Calculated properties

crystal & symmetry & system & method & remark & result \\
\hline
In2 S3 Sb2 Te3 & Pm & 2D form, 1 layer & r2SCAN+D3(BJ) & - & mean nearest-neighbour distance 2.718 Å; vertical distance between the top and bottom atoms 7.137 Å; unit cell dimension a 4.023 Å; unit-cell edge length b 6.991 Å \\
Pt3Pd2 & - & (110) film, about 8 Å thick ({100} on the underlying cubic axes), with Cu for the outermost Pd & HSE & - & density of states within about 0.2 eV of the Fermi energy 0.826 states/eV per atom \\
Zr2C & P-3m1 & Ti substituting for Zr, 12.5% Ti & HSEsol & - & density of states within about 0.4 eV of the Fermi energy 0.514 states/eV per atom \\
Ag3 P1 Te4 & Pmn21 & (110)-oriented surface, 11.3 Å film & vdW-DF & - & EA 4.0 eV \\
Br1 Mg1 Sb1 Se2 & - & (110) surface slab, about 11 Å thick (on the ordered crystal's own axes) & r²SCAN & - & ionisation energy 6.0 eV \\
Ca1 F4 Mg1 & P4/mmm & - & r²SCAN & - & m_e* 0.55 m₀ \\
K1 Sc1 Se2 & R3m & (11-20)-oriented surface, 9.8 Å film & GGA-PBEsol & - & surface energy σ 0.5 J/m^2 \\
Cr1 In1 S3 & - & sulfur-site chlorine (next to 1 Cr and 2 In) in a sheet, 1 in 12 & MS0 & doubtful & ionisation energy 5.2 eV \\
epsilon-indium monoselenide & P-6m2 & 2D form, 1 layer & optB88-vdW & - & m_e* 0.18 m₀ \\
Bi2 O6 Zn1 & P-31m & (10-11)-oriented surface, 9.7 Å film & GGA-PBEsol & - & surface energy σ 0.6 J/m^2 \\
Fr1 Pb1 Sb1 & C2/m & (110)-oriented surface, 8.6 Å film & HSE & - & calculated minimum vertical band gap 0.882 eV \\
Cd2 Mg2 S3 Te1 & P3m1 & tellurium-site selenium, 1 in 4 & vdW-DF-cx & - & calculated maximum gap around the Fermi energy 0.423 eV; calculated HOMO-LUMO gap 0.423 eV \\
La2Pd4Sb3As & P-4m2 & neutral Pd-on-Sb antisite (5-fold site), 30-atom cell, from the pure elements & MACE-MPA-0 (machine-learned potential) & - & defect formation enthalpy ΔH_f 1.8 eV \\
chalcopyrite magnesium germanium arsenide & - & magnesium-site titanium, 1 in 8 & evGW@r2SCAN & doubtful & calculated maximum gap around the Fermi energy 0.880 eV \\
Ge5Si3C2 & Imm2 & (010) surface, 3.6 Å film & r²SCAN & - & mean nearest-neighbour distance 2.141 Å; film thickness (nucleus to nucleus) 4.562 Å; closest atom–atom distance 1.856 Å \\
Al2 Ga1 In1 S6 & R3 & aluminum-site mercury (site 1 of 2), 1 in 6 & optB88-vdW & doubtful: the moment doesn't fit the electron count, so bands are partly filled on this k-mesh & net spin magnetization integrated over the cell 0.750 μB; maximum atom-resolved spin moment 0.057 μB \\
Ta2VFe & P4/mmm & - & r2SCAN+rVV10 & doubtful & density of states within about 0.4 eV of the Fermi energy 0.760 states/eV per atom; spin polarisation in the vicinity of the Fermi level 13.70 %; maximum atom-resolved spin moment 1.387 μB \\
Ca1 Mg1 P2 Sr1 & - & (110) surface slab, about 8 Å thick (on the ordered crystal's own axes), with Hg for the outermost Ca & HSE & - & calculated bandgap 1.5 eV \\
Cu1 Mg1 Si1 & P31m & neutral magnesium vacancy, 27-atom cell, from the pure elements & SevenNet-l3i5 (machine-learned potential) & - & defect formation enthalpy ΔH_f 1.4 eV \\
SrPO3F (strontium monofluorophosphate) & P21/c & neutral strontium vacancy, 24-atom cell, from the pure elements & DFT-LDA & doubtful: it includes the strain energy of another functional's geometry & defect formation enthalpy ΔH_f 12.0 eV \\
Rb1 Sb1 & P21/c & (010)-oriented surface, 17.9 Å film & GGA-PBEsol & - & surface energy σ 0.3 J/m^2 \\
Co1 Ru3 Si4 Y2 & P-4m2 & neutral cobalt on the ruthenium site (site 3 of 3), 30-atom cell, from the pure elements & PET-OMat-S (machine-learned potential) & - & defect formation enthalpy ΔH_f 0.1 eV \\
γ-trititanium pentoxide & C2/c & titanium-site lithium (site 2 of 2), 1 in 12 & GGA-PBEsol & - & substitution energy 0.2 eV \\
Ag3 Au8 Ga2 & Cmmm & neutral gold on the silver site (10-fold site), 26-atom cell & GGA-PBEsol & - & density of states within about 0.4 eV of the Fermi energy 0.300 states/eV per atom \\
monoclinic VTe2 & C2/m & - & DFT-LDA & - & density of states within about 0.2 eV of the Fermi energy 0.697 states/eV per atom; spin polarisation in the vicinity of the Fermi level -1.79 %; maximum atom-resolved spin moment 0.581 μB \\
Cl6 Nb1 Rb2 & Fm-3m & neutral helium at an interstitial site, 36-atom cell, from the pure elements & GGA-PBEsol & - & defect formation enthalpy ΔH_f 0.3 eV \\
Cd2 I7 Tl3 & Pbam & (010)-oriented surface, 14.7 Å film & HSE & - & ionisation energy 6.2 eV \\
Co2 Hf1 Ir2 Ti1 Zn2 & P-4m2 & neutral zinc vacancy (site 1 of 2), 32-atom cell, from the pure elements & r2SCAN+SOC & doubtful: it includes the strain energy of another functional's geometry & defect formation enthalpy ΔH_f 3.0 eV \\
Fe2 Mn5 Ni3 & Cmmm & - & GGA-PBEsol & - & ΔH_f 0.1 eV per atom \\
Ag1 Ca2 Ga1 Se4 & I-42m & - & HSE & - & B_0 40 GPa \\
LiCu3MnSe4 & P-43m & neutral Mn vacancy, 36-atom cell & GGA-PBEsol & - & average outward relaxation of the first-neighbor shell around the defect -0.024 Å; maximum host-atom displacement 0.080 Å \\
ordered In0.625Ga0.375P & Cm & phosphorus-site selenium (site 5 of 8), 1 in 24 & r²SCAN & doubtful & substitution energy 0.3 eV \\